Calculated properties

When AgNO3 [R3m] is calculated with r²SCAN, the in-plane electron effective mass m*$_{ab}$ is 0.70 m0 and the c-axis electron effective mass is 3.7 m0.
We ran r2SCAN+rVV10 on Au2(Se6)(AsF6)2 [P-1] and found that its m$_{e}$* at 10° from [1$\bar{1}$0] is 0.81 m0, its conduction-band effective mass at 26° from the a axis is 5.2 m0 and its electron effective mass at 19° from the normal to the ab plane is 17 m0.
When ScAuOSe [No. 17] is calculated with r²SCAN, the effective electron mass in the a direction is 1.2 m0, the c-axis electron effective mass is 1.2 m0 and the electron effective mass along b is 25 m0.
We ran r2SCAN+rVV10 on AlBa$_{3}$S$_{4}$Br [No. 62] and found that its c-axis electron effective mass is 0.70 m0, its effective electron mass in the a direction is 0.78 m0 and its electron effective mass along b is 0.92 m0.
We ran r2SCAN+rVV10 on Sr$_{3}$TeSe$_{2}$ [No. 164] and found that its in-plane electron effective mass m*$_{ab}$ is 0.38 m0 and its c-axis electron effective mass is 0.39 m0.
We ran r2SCAN+rVV10 on C10H26Cl2MgN6O8 [P-1] and found that its m$_{e}$* at 3° from [110] is 2.2 m0 and its m$_{e}$* at 6° from [1$\bar{1}$0] is 13 m0.
When C$_{3}$H$_{5}$N$_{7}$O$_{5}$ [No. 4] is calculated with r2SCAN+rVV10, the electron effective mass along b is 2.9 m0 and the effective electron mass in the a direction is 10 m0.
When C$_{3}$H$_{8}$ClNO$_{4}$ [No. 14] is calculated with r2SCAN+rVV10, the electron effective mass in a direction tilted 3 degrees from the c axis is 0.88 m0, the m$_{n}$* at 3° to the bc-plane normal is 1.6 m0 and the electron effective mass along b is 1.8 m0.
We ran r2SCAN+rVV10 on Y$_{2}$CeTl$_{3}$Te$_{6}$ [No. 12] and found that its effective electron mass in the a direction is 7.6 m0 and its electron effective mass along b is 8.0 m0.
When AuBa$_{2}$N [No. 166] is calculated with r2SCAN+rVV10, the in-plane electron effective mass m*$_{ab}$ is 0.24 m0 and the c-axis electron effective mass is 0.33 m0.
When Na$_{3}$K$_{2}$CsBr$_{6}$ [No. 12] is calculated with r2SCAN+rVV10, the m$_{e}$* at 5° from [10$\bar{1}$] is 0.36 m0 and the electron mass transverse to that direction is 0.37 m0.
When C$_{12}$H$_{5}$Cl$_{2}$N$_{5}$O$_{7}$ [No. 2] is calculated with r2SCAN+rVV10, the m$_{e}$* at 4° from [101] is 4.5 m0, the m$_{e}$* at 14° from [110] is 13 m0 and the m$_{e}$* at 23° from [1$\bar{1}$$\bar{1}$] is 18 m0.
We ran r2SCAN+U on Co$_{3}$(PO$_{4}$)$_{2}$·H$_{2}$O [No. 14] and found that its electron effective mass along b is 27 m0.
When CaAgTiP$_{3}$O$_{12}$ [No. 161] is calculated with r²SCAN, the in-plane electron effective mass m*$_{ab}$ is 3.0 m0 and the c-axis electron effective mass is 2.9 m0.
When Rb3LiS2 [Ibam] is calculated with r2SCAN+rVV10, the effective electron mass in the a direction is 0.32 m0, the electron effective mass along b is 0.39 m0 and the c-axis electron effective mass is 0.46 m0.
We ran r²SCAN on HfAsO$_{4}$F [No. 12] and found that its electron effective mass along b is 0.99 m0, its m$_{e}$* at 4° from [101] is 1.0 m0 and its m$_{e}$* at 15° from [10$\bar{1}$] is 1.4 m0.
When Lu$_{2}$GeBr$_{2}$ [No. 166] is calculated with r2SCAN+rVV10, the in-plane electron effective mass m*$_{ab}$ is 0.22 m0.
When NOF [P212121] is calculated with r2SCAN+rVV10, the effective electron mass in the a direction is 2.2 m0 and the electron effective mass along b is 5.7 m0.
We ran r²SCAN on AlScF$_{6}$ [No. 148] and found that its c-axis electron effective mass is 47 m0.
We ran r2SCAN+rVV10 on DyLa$_{2}$Tl$_{3}$Te$_{6}$ [No. 12] and found that its effective electron mass in the a direction is 0.50 m0, its electron effective mass along b is 0.86 m0 and its electron effective mass perpendicular to the ab plane is 2.2 m0.
When Ruddlesden-Popper Al$_{2}$Sm$_{2}$SrO$_{7}$ is calculated with r²SCAN, the in-plane electron effective mass m*$_{ab}$ is 0.56 m0 and the c-axis electron effective mass is 0.74 m0.
When K2NiF4-type FeK$_{2}$F$_{4}$ is calculated with r2SCAN+U, the in-plane electron effective mass m*$_{ab}$ is 0.54 m0 and the c-axis electron effective mass is 0.62 m0.
We ran r2SCAN+rVV10 on C$_{14}$H$_{8}$N$_{6}$O$_{4}$Pb [No. 18] and found that its c-axis electron effective mass is 2.3 m0, its effective electron mass in the a direction is 16 m0 and its electron effective mass along b is 18 m0.
We ran r2SCAN+rVV10 on CrCsP$_{2}$SeS$_{6}$ [No. 5] and found that its electron effective mass along b is 2.2 m0 and its m$_{n}$* at 2° to the bc-plane normal is 14 m0.
We ran r2SCAN+rVV10 on Sr4P2IBr [R-3m] and found that its in-plane electron effective mass m*$_{ab}$ is 0.44 m0 and its c-axis electron effective mass is 0.46 m0.
We ran r²SCAN on Ac2ScInO6 [P21/c] and found that its electron effective mass along b is 0.38 m0, its electron effective mass at 15° from the normal to the ab plane is 0.40 m0 and its conduction-band effective mass at 15° from the a axis is 0.41 m0.
When Tl2InTaCl8 [P2/m] is calculated with r2SCAN+rVV10, the electron effective mass along b is 0.37 m0, the m$_{e}$* at 17° from [10$\bar{1}$] is 2.3 m0 and the [101]-direction electron mass is 8.0 m0.
When TiCs$_{2}$Br$_{4}$F$_{2}$ [No. 12] is calculated with r2SCAN+rVV10, the electron effective mass along b is 1.8 m0 and the conduction-band effective mass at 2° from the a axis is 25 m0.
When Zr$_{2}$Gd$_{2}$O$_{7}$ [No. 14] is calculated with r²SCAN, the conduction-band effective mass at 19° from the a axis is 3.1 m0, the electron effective mass along b is 5.9 m0 and the electron effective mass at 19° from the normal to the ab plane is 11 m0.
When YNpBr6 [C2] is calculated with r2SCAN+rVV10, the effective electron mass in the a direction is 11 m0.
When Pb6(BAs4O16)(AsO4) [P-4] is calculated with r²SCAN, the in-plane electron effective mass m*$_{ab}$ is 0.85 m0 and the c-axis electron effective mass is 2.1 m0.
We ran r2SCAN+rVV10 on PuPb$_{2}$CsBr$_{8}$ [No. 10] and found that its [101]-direction electron mass is 3.8 m0.